{"compound": "ScVSi2", "space_group": "Pmn21", "system": "neutral V-on-Si antisite (next to 4 Sc, 2 Si and 3 V), 32-atom cell", "method": "DFT-PBE", "remark": "doubtful", "net magnetic moment of the simulation cell (spin only) [Bohr magnetons]": 0.085, "max. atomic spin moment m_s [Bohr magnetons]": 0.020}
{"compound": "tetragonal ordered AlP₀.₅As₀.₅", "space_group": "P4̄m2, no. 115", "system": "neutral vacant As site, 32-atom cell", "method": "DFT (r2SCAN)", "net magnetic moment of the simulation cell (spin only) [Bohr magnetons]": 1, "max. atomic spin moment m_s [Bohr magnetons]": 0.048}
{"compound": "orthorhombic ordered Sn₀.₇₅Ge₀.₂₅O₂", "space_group": "Cmmm, no. 65", "system": "neutral vacant Sn site (site 1 of 2), 24-atom cell", "method": "AM05", "net magnetic moment of the simulation cell (spin only) [Bohr magnetons]": 3.969, "max. atomic spin moment m_s [Bohr magnetons]": 0.705}
{"compound": "tetragonal ordered Sn₀.₀₆₂₅Si₀.₄₃₇₅Ge₀.₅", "space_group": "I4̄m2, no. 119", "system": "neutral H in an interstitial position, 32-atom cell", "method": "DFT (LDA)", "remark": "doubtful", "net magnetic moment of the simulation cell (spin only) [Bohr magnetons]": 0.156, "max. atomic spin moment m_s [Bohr magnetons]": 0.019}
{"compound": "tetragonal CdInGaSe₄", "space_group": "I4̄, no. 82", "system": "Pb on the Ga site, 1 in 5", "method": "AM05", "remark": "doubtful: the moment doesn't fit the electron count, so bands are partly filled on this k-mesh", "net magnetic moment of the simulation cell (spin only) [Bohr magnetons]": 0.749, "max. atomic spin moment m_s [Bohr magnetons]": 0.092}
{"compound": "trigonal Ga₂AlAs₃", "space_group": "P3m1, no. 156", "system": "Si on the Ga site (site 1 of 2), 1 in 8", "method": "hybrid DFT (HSE06)", "remark": "doubtful", "net magnetic moment of the simulation cell (spin only) [Bohr magnetons]": 0.000, "max. atomic spin moment m_s [Bohr magnetons]": 0.000}
{"compound": "vacancy-ordered double perovskite Cs₂PtI₆", "system": "neutral vacant Cs site, 36-atom cell", "method": "DFT-PBE", "remark": "doubtful", "net magnetic moment of the simulation cell (spin only) [Bohr magnetons]": 0.000, "max. atomic spin moment m_s [Bohr magnetons]": 0.000}
{"compound": "orthorhombic ordered MgS₀.₅Se₀.₂₅Te₀.₂₅", "space_group": "Imma, no. 74", "system": "As on the S site (site 1 of 2), 1 in 8", "method": "DFT-PBEsol", "remark": "doubtful", "net magnetic moment of the simulation cell (spin only) [Bohr magnetons]": 0.219, "max. atomic spin moment m_s [Bohr magnetons]": 0.062}
{"compound": "monoclinic H₄MnO₂Cl₂", "space_group": "C2/m, no. 12", "system": "S on the Cl site, 1 in 8", "method": "DFT-PBEsol", "remark": "not the ground state; doubtful: the cell isn't fully relaxed", "net magnetic moment of the simulation cell (spin only) [Bohr magnetons]": 19, "max. atomic spin moment m_s [Bohr magnetons]": 4.446}
{"compound": "orthorhombic ordered Mg₀.₂₅Zn₀.₇₅O", "space_group": "Amm2, no. 38", "system": "neutral vacant Zn site (site 1 of 2), 32-atom cell", "method": "DFT-PBEsol", "remark": "doubtful: the moment doesn't fit the electron count, so bands are partly filled on this k-mesh", "net magnetic moment of the simulation cell (spin only) [Bohr magnetons]": 1.882, "max. atomic spin moment m_s [Bohr magnetons]": 0.284}
{"compound": "tetragonal Cu₂CoSnS₄", "space_group": "I4̄2m, no. 121", "system": "Sb on the Co site, 1 in 4", "method": "DFT (r2SCAN)", "remark": "doubtful: the moment doesn't fit the electron count, so bands are partly filled on this k-mesh", "net magnetic moment of the simulation cell (spin only) [Bohr magnetons]": 2.666, "max. atomic spin moment m_s [Bohr magnetons]": 2.255}
{"compound": "trigonal ordered WS₀.₅Se₁.₅", "space_group": "P3m1, no. 156", "system": "Sb on the Se site (site 2 of 3), 1 in 12", "method": "PBE+D3(BJ)", "remark": "doubtful", "net magnetic moment of the simulation cell (spin only) [Bohr magnetons]": 0.262, "max. atomic spin moment m_s [Bohr magnetons]": 0.041}
{"compound": "cubic MoCoSi", "space_group": "F4̄3m, no. 216", "system": "Al on the Si site, 25% Al", "method": "DFT-PBE", "net magnetic moment of the simulation cell (spin only) [Bohr magnetons]": 1.15, "max. atomic spin moment m_s [Bohr magnetons]": 0.170}
{"compound": "ZnO", "space_group": "P42/mnm", "system": "N substituting for O, 1 in 16", "method": "DFT-PBEsol", "net magnetic moment of the simulation cell (spin only) [Bohr magnetons]": 0.927, "max. atomic spin moment m_s [Bohr magnetons]": 0.286}
{"compound": "tetragonal ordered W₀.₅Mo₀.₅O₃", "space_group": "P4mm, no. 99", "system": "vanadium on the Mo site, 1 in 4", "method": "DFT-PBE", "remark": "doubtful", "net magnetic moment of the simulation cell (spin only) [Bohr magnetons]": 0.105, "max. atomic spin moment m_s [Bohr magnetons]": 0.007}
{"compound": "rhombohedral ordered In₀.₅Al₀.₅P₀.₅As₀.₅", "space_group": "R3m, no. 160", "system": "neutral vacant As site (next to 3 Al and 1 In), 32-atom cell", "method": "DFT (r2SCAN)", "remark": "doubtful", "net magnetic moment of the simulation cell (spin only) [Bohr magnetons]": 0.926}